| Formula | Space group | Case | Functional | Remark | Result |
|---|---|---|---|---|---|
| reaction Mo(CO)* → Mo* + CO* on Mo/N-terminated β-Mo2N(001) | - | - | r2SCAN+rVV10//rev-vdW-DF2 | this method puts whole depositions too far uphill | energy of reaction with all species adsorbed separately 0.30 eV |
| Cu_Ni at the (011) twin boundary of MnP-type NiSi | - | solute at its minimum-energy site, area per solute 0.66 nm² | r2SCAN meta-GGA | - | distance from the Cu solute to the nearest Si atom 2.38 Å; distance from the Cu solute to the nearest Ni atom 2.57 Å; Q_Bader(Cu solute) -0.12 e; Cu solute Voronoi volume 12.7 Å^3 |
| regular Zn-O bonding site near the all-amorphous interface of SiO2 on InGaZnO4 | - | 0.6 Å into the amorphous SiO2 from interface 1, total charge 0, reaction: Zn-O + HCl → Zn-Cl + H-O | HSE06 + transition-state theory with a kT/h prefactor | one path at one site in one model; not checked against measurements | log10 kf (kf in s⁻¹, ZPE-corrected) at 125 °C -20.2; log10 kf (kf in s⁻¹, ZPE-corrected) at 400 °C -6.4; log10(k_reverse [s⁻¹]) at 125 °C, incl. ZPE 9.1; log10(k_reverse [s⁻¹]) at 400 °C, incl. ZPE 10.9 |
| O diffusion from below toward the Si-terminated (111) facet of C54 TiSi2 | - | axes a < b < c, the most weakly bound atom of an adsorbed layer of 10.3 O atoms/nm² (7 per cell), with the others left on the surface, from its most stable site 2.15 to 4.3 Å deep to that up to 2.15 Å deep | BEEF-vdW on rescaled rev-vdW-DF2 geometries | not checked against measurements; the clean surface is partly reconstructed | zero-point-exclusive overall barrier height 0.18 eV |
| SiH4 on β-Si3N4(0001) with surface coverages of 6.0 NH2/nm² and 6.0 NH/nm² | - | coverage 0.67 × 10¹⁴ cm⁻², molecular state | RPA+rSE@PBEsol//r2SCAN+rVV10 | not checked against measurements | adsorption energy (negative if bound) -0.22 eV |
| unpassivated a-HfO2 slab without adsorbates | - | reaction Hf(NEtMe)4 → Hf(NEtMe)3* + NEtMe* (Hf(NEtMe)4 = tetrakis(ethylmethylamido)hafnium), 1.19 nm² periodic slab model | HSE06-D3(BJ)//r2SCAN+rVV10 | r2SCAN+rVV10 missed its lab check on barriers; crowded by its periodic images; one patch of a glass that a learned potential made; the adsorbed molecule has a nearly broken bond | ΔE‡ (from the adsorbed state) 0.37 eV |
| wurtzite AlN with Zn on 16.7% of the cation sites and Zr on 16.7% of the cation sites | - | stress-free, one quasi-random Al32Zn8Zr8N48 cell, single domain | HSE06 hybrid DFT | the same calculation in r2SCAN+rVV10 missed its lab check | d33 12.6 pm/V; d31 -4.8 pm/V; d15 -3.2 pm/V; effective piezoelectric coefficient d33,f of a clamped film along c 8.11 pm/V |
| a regular O atom near the interface of amorphous Al2O3 on amorphous InGa3Zn2O8 | - | 3.1 Å into the amorphous Al2O3 from interface 2, total charge +1, reaction: O-H → H on another O, sought towards the channel's middle | HISS + transition-state theory with a kT/h prefactor | one path at one site in one model; not checked against measurements | log10(k_reverse [s⁻¹]) at 125 °C, incl. ZPE 10.2; log10(k_reverse [s⁻¹]) at 400 °C, incl. ZPE 11.6 |
| LiRhIn2 | Fm-3m, No. 225 | - | LAK | not checked against measurements | Fermi surface area (both spin channels included) 32.2 Å⁻²; mean Fermi velocity vF 10.0 ×10⁵ m/s; N(EF) 0.344 states/(eV atom) |
| Si grain-boundary diffusion in fcc Cu along the Σ5 (210)[001] symmetric tilt boundary | - | - | RPBE | the same calculation in r2SCAN missed its lab check | substitutional Si energy relative to the most stable Si site there 0.00 eV; energy of the Si–vacancy pair on the Cu lattice sites above the Si ground-state configuration there 0.30 eV; energy penalty for Si as an interstitial or interstitialcy relative to its most stable state there 0.14 eV |
| Au on Ta's site in amorphous Ta36Si14N50 | - | mean over sites | PBEsol on r2SCAN geometries | not checked against measurements; a learned potential made the glass; the glass settled further at some sites; only 1 site gave a value; sites were chosen for an easy hop of the host's atom | activation barrier for a jump into an adjacent vacant Ta site 0.41 eV |
| Y3Tl5 | Cmcm, No. 63 | crystal structure from r2SCAN, cell edges b, a, c in order of increasing length | LAK | - | mean Fermi velocity vF 5.08 ×10⁵ m/s |
| gas-phase reaction Rh(thd)(CO)2 → Rh(CO)2 + thd | - | thd: 2,2,6,6-tetramethyl-3,5-heptanedionato | a collision-limit estimate on PBE0-D3(BJ) | not checked against measurements | log10 of the upper limit to the high-pressure-limit rate constant (s⁻¹) at 200 °C -22.4; log10 of the upper limit to the high-pressure-limit rate constant (s⁻¹) at 300 °C -14.5; log10 of the upper limit to the high-pressure-limit rate constant (s⁻¹) at 400 °C -9.0 |
| aqueous oxidation of the Si-Si bond of Si(SiH3)(OH)2-SiH3 (a cluster model of silicon) by H2O2 with F⁻ | - | multi-step oxidation pathway, 3 extra explicit waters, 1 mol L⁻¹ pre-associated etchant | ωB97M-V/C-PCM//B3LYP-D4 | this method missed its lab check | free energy of the pre-reaction complex with respect to the isolated reactants at 25 °C 3.6 kJ mol⁻¹; G_rel of the intermediate (adduct, 25 °C, separated reactants as reference) 47.7 kJ mol⁻¹; free energy of the second transition state (formation of the Si-O bond, cleavage of the Si-Si and O-O bonds and 2 hydrogen transfers) with respect to the isolated reactants at 25 °C 47.6 kJ mol⁻¹; relative Gibbs energy of the post-reaction complex (25 °C, separated reactants as zero) -544.7 kJ mol⁻¹ |
| wurtzite-type Al0.75Sc0.25N containing Si at 6.25% of cation sites and charge-balancing cation vacancies at 2.08% of cation sites | - | single-domain (0001) epitaxial film, 0% biaxial strain, alloy modeled by one Al32Sc12Si3N48 SQS | r2SCAN+rVV10 | this method missed its lab check | piezoelectric strain coefficient d33,f of a clamped thin film, normal to the film plane 9.25 pm/V |
| gaseous La(OH)⁻ | - | doublet, anion of: hydroxolanthanum | ωB97X-D3(BJ) | - | harmonic frequency 1 of 4 (lowest to highest) 230 cm-1; harmonic frequency 2 of 4 (lowest to highest) 236 cm-1; harmonic frequency 3 of 4 (lowest to highest) 512 cm-1; harmonic frequency 4 of 4 (lowest to highest) 3989 cm-1 |
| non-crystalline Ga-Zn oxide of metal composition Ga:Zn = 1:2 | - | O atom (bonded to 1 Ga and 2 Zn; 3.11 Å from the defect) at an O vacancy holding one H (charge -1; as H on metal; the missing O was bonded to 2 Ga and 2 Zn; nearest metals Ga at 1.8 Å, Zn at 2.6 Å, Zn at 2.8 Å, Zn at 3.3 Å and Zn at 3.4 Å) | r2SCAN meta-GGA | such values missed their lab check; a learned potential made the glass; metals trap two of the electrons, and in HSE06 such forms are almost never as stable as charge +1; includes a lasting rearrangement of the glass | ¹⁷O quadrupolar coupling constant C_Q 4.77 MHz; quadrupolar asymmetry parameter ηQ 0.78 |
| one N atom replacing one O atom in amorphous Ga-Zn oxide (Ga:Zn atomic ratio 1:5) | - | O site originally coordinated by Ga (1.80 Å) and two Zn (1.89, 1.98 Å), EF at the CBM, referenced to ½N2 and ½O2 | r2SCAN meta-GGA | a learned potential made the glass; not checked against measurements, and a related check on crystals missed; one site in one model | E_form, charge state +1 5.67 eV; E_form, charge state -1 4.44 eV |
| amorphous oxide with a metal composition of In:Ga:Zn = 1:2:1 | - | O atom (bonded to 2 Ga and 1 Zn; 3.17 Å from the defect) at interstitial H (charge -1; as a hydroxyl; nearest metals Ga at 2.5 Å, Ga at 2.6 Å, Ga at 2.6 Å, In at 2.7 Å and Ga at 3.4 Å) | HSE06 on r2SCAN geometries | such values missed their lab check; a learned potential made the glass; metals trap two of the electrons, and in HSE06 such forms are almost never as stable as charge +1; includes a lasting rearrangement of the glass | ¹⁷O quadrupolar coupling constant C_Q 4.28 MHz |
| adsorbate-free Ge(001)-(2×1) | - | reaction SiH2Cl2(g) → SiHCl2* + H* (dissociative adsorption) at the two atoms of one dimer (bare Ge and bare Ge), 2.56 nm² simulation cell | r2SCAN+rVV10 | not checked against measurements | pre-reaction adsorption energy, negative when bound -0.44 eV; overall reaction energy, from the separated reactants to the product -1.68 eV |
| clean AlN(10-10) surface with an adsorbed Cu_6 cluster | - | most favorable adsorption geometry found, cluster unreacted with the surface | HSE06+D3(BJ)//r2SCAN+rVV10 | the same calculation in r2SCAN+rVV10 missed its lab check; the flat form isn't level | binding energy per atom relative to isolated adatoms (positive = bound) 0.68 eV; average binding energy per atom of the supported cluster, free-atom reference (positive = bound) 2.86 eV; fragmentation energy into adsorbed clusters of 4 and 2 atoms 0.84 eV |
| C2H4* on Ru(10-11) | - | - | optB88-vdW//rev-vdW-DF2 | the same calculation in rev-vdW-DF2 missed its lab check on binding energies | free energy of adsorption with harmonic vibrational contributions at 200 °C and 10 Pa -0.32 eV; free energy of adsorption with harmonic vibrational contributions at 300 °C and 10 Pa -0.06 eV; free energy of adsorption with harmonic vibrational contributions at 400 °C and 10 Pa 0.19 eV |
| beta-Ga2O3 | C2/m, No. 12 | substitutional Si impurity at the Ga site (SiGa), charge +1, at a 4-fold site of Ga, Cs symmetry, local vibrational mode: the 4th highest of 4, mostly of atoms other than the defect's Si | r2SCAN meta-GGA | may lie within the host's longitudinal optical band | normalized kinetic energy distribution (KED) weight in the mode for a neighboring O atom 1.66 Å away from the defect's Si 0.39; fraction of the mode's kinetic energy on an O atom 1.65 Å from the defect's Si (largest fraction among 3 such atoms) 0.19; kinetic energy distribution (KED) fraction for the 2nd most contributing of 3 O atoms located 1.65 Å from the defect Si 0.15; fractional contribution to the mode's kinetic energy from the 3rd largest contributor of 3 oxygen atoms 1.65 Å from the defect's silicon 0.14; fractional contribution of the defect's silicon atom to the kinetic energy of the mode 0.03 |
| amorphous Ta2O5 with 4.7 OH per 100 Å² of surface | - | reaction O-H* + Hf(OtBu)4 → O-Hf(OtBu)3* + tBuOH (Hf(OtBu)4 = tetrakis(tert-butoxo)hafnium), 1.27 nm² supercell, gas pressure 10 Pa | transition-state theory on rev-vdW-DF2//r2SCAN+rVV10 | this method missed its lab check on sticking probabilities; a higher saddle may lie on the way; a lower path may exist; crowded by its periodic images; one patch of a glass that a learned potential made; the slab has a lower form | log10 of the site-normalised net rate (s⁻¹) at 150 °C, parallel reactions not considered 4.1; log10 of the site-normalised net rate (s⁻¹) at 250 °C, parallel reactions not considered 4.0; log10 of the site-normalised net rate (s⁻¹) at 350 °C, parallel reactions not considered 4.0; log10 of the site-normalised net rate (s⁻¹) at 450 °C, parallel reactions not considered 4.0 |
| oxygen vacancy in Ru(0001)/amorphous HfO2/Ru(0001) capacitor stack | - | in amorphous HfO2, 5.2 Å from the outermost electrode layer at interface 2, site with 3 Hf nearest neighbours, areal density 10.5×10¹³ cm⁻² | r2SCAN meta-GGA | one site in one model | defect charge q for the Fermi level at that of the electrode 2 e; electron transfer to the electrode from the defect (QTAIM/Bader), number of electrons 0.77; shortest cross-vacancy Hf-Hf distance 3.41 Å |
| an extra Cu atom in amorphous SiOₓ with x = 1.75 | - | charge +2, Fermi level at mid-gap, mean over cells' lowest sites | HSE06 on r2SCAN geometries | not checked against measurements; the glass is a bond-switching model; charge or spin leaves the guest in some cells; an electronic state is unsure | insertion energy relative to an isolated Cu atom 2.59 eV |
| MgO | Fm-3m, No. 225 | substitutional Os impurity at the Mg site (OsMg), ground-state structure at each charge state q | r2SCAN meta-GGA | the supercell may bias an open shell's anisotropy; not checked against measurements | lowest of the three principal elastic dipole components, charge +2, Fermi level pinned to the VBM (positive = lattice dilation) 5.1 eV; intermediate principal value of the elastic dipole tensor (positive = expansive) for charge state +2, Fermi level at the VBM 6.2 eV; largest principal value of the elastic dipole tensor in charge state +2 with the Fermi level at the VBM (positive for lattice expansion) 6.2 eV |
| a-WO3 with 4.1 OH/nm² (W native oxide model) | - | reaction Mo(NtBu)2(NMe2)2 → Mo(NtBu)2(NMe2)* + NMe2* (Mo(NtBu)2(NMe2)2 = bis(tert-butylimido)bis(dimethylamido)molybdenum), 1.46 nm² periodic slab model | rev-vdW-DF2//r2SCAN+rVV10 | not checked against measurements; one patch of a glass that a learned potential made | reaction energy to the adsorbed products, relative to the separated reactants -1.20 eV |
| bond scission of adsorbed MoF2 that gives MoF* and F* on molybdenum (321) | - | - | harmonic transition-state theory on RPBE//rev-vdW-DF2 | - | log10(k1/s⁻¹), forward step, T = 200 °C 13.0; log10(k1/s⁻¹), forward step, T = 300 °C 13.1; log10(k1/s⁻¹), forward step, T = 400 °C 13.1; lg(k_rev/s⁻¹) at 300 °C, site-normalised, unit coverages 4.8 |
| polar Pca2₁ phase of Hf0.5Zr0.5O2 with 12.5 cat.% Ti | - | (001) layer strained biaxially by 0%, random alloy modelled by a single Hf14Zr14Ti4O64 SQS, no domain walls, long axis as 1 and polarization direction as 3, fluorite taken as the nonpolar reference | r2SCAN+rVV10 | not checked against measurements | elastic stiffness constant C44 86 GPa; elastic stiffness constant C55 78 GPa; elastic stiffness constant C66 123 GPa |
| Si-O cleavage by aqueous acetic acid in a Si(OH)F2-OSiH3 cluster representing SiO2 | - | 3 additional explicit water molecules, 1 M etchant, associative mechanism | LC-ωPBE-D3(BJ)/SMD//B3LYP-D4 | this method missed its lab check | Gibbs free energy barrier at 25 °C (largest rise from the reactants or any preceding minimum) 78.5 kJ mol⁻¹; log10 of the Eyring rate constant per bond (s⁻¹) at 25 °C and 1 M etchant -1.0 |
| amorphous In-Ga-Zn oxide (In:Ga:Zn = 5:1:6) | - | Zn atom (bonded to 4 O; 3.66 Å from the defect) at interstitial H (charge +1; as a hydroxyl; nearest metals Zn at 2.5 Å, Zn at 2.6 Å, In at 2.6 Å, In at 2.6 Å and In at 2.8 Å) | LAK on r2SCAN geometries | such values missed their lab check; a learned potential made the glass; the sign means little, as η is near 1 | zinc-67 quadrupolar coupling C_Q -22.3 MHz |